DFT results

SevenNet-l3i5 (machine-learned potential) gives BaSrCa2S8 (P422) (remark: without LO-TO splitting) a highest Γ-point phonon frequency of 430 cm⁻¹.

PET-MAD-S 1.6 (machine-learned potential) predicts that In5P3As2 (C2) has a volume per atom of 26.8 Å³ per atom.

DFT (r2SCAN) gives Pd8Zn2Pb (C2/m) a formation energy of -0.34 eV/atom.

DFT-LDA gives In3Te2 (R-3m) (remark: doubtful: it includes the strain energy of another functional's geometry) a formation energy of -0.25 eV/atom.

CHGNet 0.3.0 (machine-learned potential) gives hexagonal ZnS (+1.5% (11-20) biaxial strain) an energy difference ΔE with respect to the unstrained lattice of 3.283 meV per atom and a mean in-plane stress (negative in compression) of 1.746 GPa.

hybrid DFT (HSE06) gives CuCdGe2As4 (I-4) (-1.2% (001) biaxial strain) a theoretical bandgap of 0.00 eV.

MS1 predicts that Cr2GaC MAX phase has a volume per atom of 10.9 Å³ per atom.

MACE-MPA-0 (machine-learned potential) gives YFeCd5 (P4/mmm) (+0.8% (110) biaxial strain) (remark: not the ground state) a volume per atom of 23.0 Å³ per atom.